InGa3Al2N6 [P3m1], Cd substituting for Al (site 1 of 2), 1 in 6 by DFT (PBEsol) (remark: doubtful: the moment doesn't fit the electron count, so bands are partly filled on this k-mesh) → net spin moment of the cell 0.716 μB, largest spin moment on one atom 0.072 μB
BiSbSe3 [R3m, no. 160], 2D slab, 1 layer by revPBE+D3(BJ) (remark: doubtful: it includes the strain energy of another functional's geometry) → formation energy -0.23 eV per atom
(010)-oriented Ge2BiSbTe5 surface [Cm, no. 8], 6.1 Å film by DFT (r2SCAN) → ionization potential 4.71 eV
(010)-oriented Ti3CN2 surface [Cmmm, no. 65], 6.4 Å film by DFT (r2SCAN) → work function 3.28 eV
In2NCl [Pmn2_1, no. 31], 2D slab, 2 layers by HSE06@PBE → theoretical smallest direct gap 1.806 eV
(010)-oriented Mn2Fe2Co surface [Cm, no. 8], 4.8 Å film by DFT (PBEsol) (remark: doubtful) → net magnetic moment 1.25 μB per atom
CdZrSb2 [P3m1, no. 156] by PET-MAD-S 1.6 (machine-learned potential) → shear modulus (Hill average) 13.73 GPa, Young's modulus (Hill average) 37.05 GPa, elastic constant C11 66.33 GPa, elastic constant C12 44.25 GPa, elastic constant C13 25.38 GPa, elastic constant C33 53.74 GPa
In5P4As [I-4m2, no. 119] by MACE-MPA-0 (machine-learned potential) → shear modulus (Hill average) 26.93 GPa, Young's modulus (Hill average) 71.08 GPa, elastic constant C11 108.5 GPa, elastic constant C12 34.71 GPa, elastic constant C13 54.35 GPa, elastic constant C33 87.47 GPa
VTaSe4 [Cmmm], (100) surface, 8.7 Å film by DFT (PBEsol) → density of states within about 0.2 eV of the Fermi level 0.543 states/eV per atom, spin polarisation near the Fermi level 65.42 %, largest spin moment on one atom 1.558 μB
sodium bismuth disulfide (NaBiS2) [R-3m, no. 166], (11-20) face, 8.1 Å film by DFT (PBEsol) → ionization potential 4.79 eV
(100)-oriented Pb5S4Se surface [C2/m, no. 12], 18.5 Å film by DFT (r2SCAN) → ionization potential 4.67 eV
(001)-oriented B1 zinc monoxide surface, 6.4 Å film by PBEsol+D3(BJ) → surface energy 1.47 J/m²